compound & system & method & remark & result \\
\hline
bare AlN(10-10) & band of the C-H stretch of CH3 bonded to N (the 6th highest in wavenumber of 6 such; one mode per cell) at the reacting site after the step Hf(NMe2)4 → Hf(NMe2)3* + NMe2*, 0.9 nm² per periodic cell & r²SCAN+rVV10 & not checked against measurements; the product may have lower forms & per-cell infrared absorption intensity for light polarized normal to the surface 39 km/mol \\
hydroxylated α-Al2O3(0001) slab bearing 15.3 bridging OH per square nanometer of surface & band of the Al-O stretch of OH bonded to two Al (one mode per cell) at the reacting site after the step O-H* + SiCl4 → O-SiCl3* + HCl, 1.4 nm² per periodic cell & rev-vdW-DF2 & not checked against measurements; the product may have lower forms; less sure, as it couples to atoms that were held & per-cell infrared absorption intensity for light polarized normal to the surface 24 km/mol \\
bare Ru(0001) & band of the umbrella of CH3 bonded to Pt (the higher in wavenumber of 2 such; one mode per cell) at the reacting site after the step Pt(MeCp)Me3 → C9H15Pt* + H* (Pt(MeCp)Me3 dissociates at a C-H bond of the ring's methyl), 1.0 nm² cell & PBEsol & not checked against measurements; the product may have lower forms & per-cell infrared absorption intensity for light polarized normal to the surface 18 km/mol \\
β-Si3N4(0001) with 6.0 NH2/nm² and 6.0 NH/nm² & band of the N-H stretch of hydrogen-bonded NH bonded to two Si (the higher in wavenumber of 2 such; one mode per cell) at the reacting site before the step N-H* + N-Hf(NH2)3* → (N)2Hf(NH2)2* + NH3 (earlier: HfCl4 binds at N-H and loses Cl as HCl, then NH3 replaces the grafted group's Cl with NH2, releasing HCl (three times)), 1.5 nm² per periodic cell & PBEsol & not checked against measurements; rough, from few k-points & in-plane infrared intensity Ix + Iy per cell 1800 km/mol \\